## 3C-carborundum (space group F-43m, No. 216), Fe at the C position, q = +2, spin moment 2 μB, Fe relaxed off-site into an interstitial-vacancy-like configuration, defect density 1e20 cm⁻³, without phonon-carrier scattering
r2SCAN + T-matrix and Boltzmann transport results
remark: this method missed its lab check on dopants that give free carriers; leaves out scattering by the defect's spin or reorientation; may not be converged in the phonon mesh
LTC at 300 K with the defect modelled solely by its mass difference ΔM: 276 W/m-K

## elemental silicon, substitutional Pt, charge state +1, 1 unpaired electron, free-carrier scattering neglected
r2SCAN + T-matrix and Boltzmann transport results
remark: this method missed its lab check on dopants that give free carriers; leaves out scattering by the defect's spin or reorientation; rough, as it's largely extrapolated to long waves; rough, as its electronic state depends on the k-points
lattice thermal conductivity at 300 K for a defect concentration of 1 × 10²¹ cm⁻³: 11.3 W/m-K

## bixbyite In2O3 (space group Ia-3), Mg on In's site, C2-symmetric In site, charge -1, no free-carrier scattering
PBEsol (partly with r2SCAN force constants) + T-matrix and Boltzmann transport results
remark: the same calculation in r2SCAN missed its lab check on dopants that give free carriers; the defect's scattering is probably a little low
κL at 300 K with 1 × 10¹⁷ defects/cm³: 12.8 W/m-K
phononic thermal conductivity at 300 K with 1 × 10¹⁸ defects per cubic centimeter: 12.8 W/m-K
kL (300 K, defect conc. 1e19 cm⁻³): 12.7 W/m-K
lattice heat conductivity for 1 × 10²⁰ defects per cubic centimetre at 300 K: 12.1 W/m-K
lattice thermal conductivity at 300 K for a defect concentration of 1 × 10²¹ cm⁻³: 9.39 W/m-K

## beta-Si3N4 (space group P63/m), C on N's site, 2c (on the threefold axis) N site, charge -1, no free-carrier scattering, 1e20 defects/cm³, averaged over directions
r2SCAN + T-matrix and Boltzmann transport results
remark: this method missed its lab check on dopants that give free carriers; the change in the bonds probably reaches beyond the atoms calculated; this method makes the pure crystal's conductivity far too high
LTC at 300 K with the defect modelled solely by its mass difference ΔM: 203 W/m-K

## cubic diamond (carbon), substitutional F, +1 charge state, 1 × 10²⁰ defects per cm³, excluding phonon scattering by free carriers
HSE06 (partly with r2SCAN force constants) + T-matrix and Boltzmann transport results
remark: the same calculation in r2SCAN missed its lab check on dopants that give free carriers; from a small supercell, whose images affect the defect strongly
phonon thermal conductivity at 300 K with mean free paths limited to 20 nm by boundary scattering: 63.6 W/m-K
phonon thermal conductivity at 300 K with mean free paths limited to 100 nm by boundary scattering: 168 W/m-K
phonon thermal conductivity at 300 K with mean free paths limited to 1000 nm by boundary scattering: 319 W/m-K

## zinc-blende boron monophosphide, Ge at the B position, charge state +1, free-carrier scattering neglected
HSE06 (partly with r2SCAN force constants) + T-matrix and Boltzmann transport results
remark: the same calculation in r2SCAN missed its lab check on dopants that give free carriers; from a small supercell, whose images affect the defect strongly
κL at 300 K with 1 × 10¹⁷ defects/cm³: 530 W/m-K
phononic thermal conductivity at 300 K with 1 × 10¹⁸ defects per cubic centimeter: 495 W/m-K
kL (300 K, defect conc. 1e19 cm⁻³): 370 W/m-K
lattice heat conductivity for 1 × 10²⁰ defects per cubic centimetre at 300 K: 185 W/m-K
lattice thermal conductivity at 300 K for a defect concentration of 1 × 10²¹ cm⁻³: 63.4 W/m-K

## zinc-blende GaAs (space group F-43m), F on As's site, charge +2, F relaxed off the site, no free-carrier scattering
HSE06 (partly with r2SCAN force constants) + T-matrix and Boltzmann transport results
remark: the same calculation in r2SCAN missed its lab check on dopants that give free carriers; the defect's scattering is probably a little low
κL at 300 K with 1 × 10¹⁷ defects/cm³: 46.1 W/m-K
phononic thermal conductivity at 300 K with 1 × 10¹⁸ defects per cubic centimeter: 45.0 W/m-K
kL (300 K, defect conc. 1e19 cm⁻³): 37.4 W/m-K
lattice heat conductivity for 1 × 10²⁰ defects per cubic centimetre at 300 K: 18.8 W/m-K
lattice thermal conductivity at 300 K for a defect concentration of 1 × 10²¹ cm⁻³: 6.44 W/m-K

## IGZO (space group R3m, No. 160), Fe at the Zn position, ordered structure, charge state +1, 5 unpaired electrons, phonon-carrier scattering neglected, defect concentration 1×10²⁰ cm⁻³, directionally averaged
r2SCAN + T-matrix and Boltzmann transport results
remark: this method missed its lab check on dopants that give free carriers; leaves out scattering by the defect's spin or reorientation; the real, disordered material conducts heat much less well
LTC at 300 K with the defect modelled solely by its mass difference ΔM: 24.7 W/m-K

## aluminium nitride, As at the Al position, defect charge +2, conc. 1E20 cm-3, w/o free-carrier scattering, directional avg.
r2SCAN + T-matrix and Boltzmann transport results
remark: this method missed its lab check on dopants that give free carriers; the defect's scattering is probably a little low
phonon thermal conductivity at 300 K with mean free paths limited to 20 nm by boundary scattering: 29.4 W/m-K
phonon thermal conductivity at 300 K with mean free paths limited to 100 nm by boundary scattering: 62.6 W/m-K
phonon thermal conductivity at 300 K with mean free paths limited to 1000 nm by boundary scattering: 111 W/m-K

## alpha-Ga2O3 (space group R-3c), Si on Ga's site, charge +1, no free-carrier scattering, 1e20 defects/cm³, averaged over directions
HSE06 (partly with r2SCAN force constants) + T-matrix and Boltzmann transport results
remark: the same calculation in r2SCAN missed its lab check on dopants that give free carriers; the defect's scattering is probably a little low
phonon thermal conductivity at 300 K with mean free paths limited to 20 nm by boundary scattering: 5.39 W/m-K
phonon thermal conductivity at 300 K with mean free paths limited to 100 nm by boundary scattering: 8.12 W/m-K
phonon thermal conductivity at 300 K with mean free paths limited to 1000 nm by boundary scattering: 11.7 W/m-K

## wurtzite BeO (space group P63mc), Hf on Be's site, charge +2, no free-carrier scattering, averaged over directions
HSE06 (partly with r2SCAN force constants) + T-matrix and Boltzmann transport results
remark: the same calculation in r2SCAN missed its lab check on dopants that give free carriers; the defect's scattering is probably a little low; rough, as a distortion around the defect is nearly unstable
κL at 300 K with 1 × 10¹⁷ defects/cm³: 380 W/m-K
phononic thermal conductivity at 300 K with 1 × 10¹⁸ defects per cubic centimeter: 366 W/m-K
kL (300 K, defect conc. 1e19 cm⁻³): 298 W/m-K
lattice heat conductivity for 1 × 10²⁰ defects per cubic centimetre at 300 K: 127 W/m-K
lattice thermal conductivity at 300 K for a defect concentration of 1 × 10²¹ cm⁻³: 24.7 W/m-K

## corundum (aluminium oxide), P at the O position, charge state +5, off-site P (interstitial–vacancy-like), free-carrier scattering neglected, defect concentration 1×10²⁰ cm⁻³, directionally averaged
PBEsol (partly with r2SCAN force constants) + T-matrix and Boltzmann transport results
remark: the same calculation in r2SCAN missed its lab check on dopants that give free carriers; the defect's scattering is probably a little low
lattice thermal conductivity at 300 K with defect scattering from force-constant changes only: 22.7 W/m-K

## gallium(III) nitride, Mn at the Ga position, charge q = 0, 2S = 4, direction-averaged
PBEsol (partly with r2SCAN force constants) + T-matrix and Boltzmann transport results
remark: the same calculation in r2SCAN missed its lab check; leaves out scattering by the defect's spin or reorientation; from a small supercell, whose images affect the defect strongly; sensitive to a small gap between the defect's levels
κL at 300 K with 1 × 10¹⁷ defects/cm³: 224 W/m-K
phononic thermal conductivity at 300 K with 1 × 10¹⁸ defects per cubic centimeter: 222 W/m-K
kL (300 K, defect conc. 1e19 cm⁻³): 207 W/m-K
lattice heat conductivity for 1 × 10²⁰ defects per cubic centimetre at 300 K: 133 W/m-K
lattice thermal conductivity at 300 K for a defect concentration of 1 × 10²¹ cm⁻³: 46.3 W/m-K

## indium(III) nitride, Al at the In position, direction-averaged value for charge-neutral defects
HSE06 (partly with r2SCAN force constants) + T-matrix and Boltzmann transport results
remark: the same calculation in r2SCAN missed its lab check
κL at 300 K with 1 × 10¹⁷ defects/cm³: 132 W/m-K
phononic thermal conductivity at 300 K with 1 × 10¹⁸ defects per cubic centimeter: 130 W/m-K
kL (300 K, defect conc. 1e19 cm⁻³): 114 W/m-K
lattice heat conductivity for 1 × 10²⁰ defects per cubic centimetre at 300 K: 72.5 W/m-K
lattice thermal conductivity at 300 K for a defect concentration of 1 × 10²¹ cm⁻³: 28.8 W/m-K

## zinc-blende GaP (space group F-43m), N on P's site, neutral, 1e20 defects/cm³
HSE06 (partly with r2SCAN force constants) + T-matrix and Boltzmann transport results
remark: the same calculation in r2SCAN missed its lab check
phonon thermal conductivity at 300 K with mean free paths limited to 20 nm by boundary scattering: 7.34 W/m-K
phonon thermal conductivity at 300 K with mean free paths limited to 100 nm by boundary scattering: 18.7 W/m-K
phonon thermal conductivity at 300 K with mean free paths limited to 1000 nm by boundary scattering: 46.5 W/m-K

## indium(III) phosphide, phosphorus vacancies, charge state +1, free-carrier scattering neglected
r2SCAN + T-matrix and Boltzmann transport results
remark: this method missed its lab check on dopants that give free carriers; the defect's scattering is probably a little low; rough, as it's largely extrapolated to long waves; a lower structure may have been missed; this charge state may not be the stable one
lattice thermal conductivity at 300 K for a defect concentration of 1 × 10²¹ cm⁻³: 4.95 W/m-K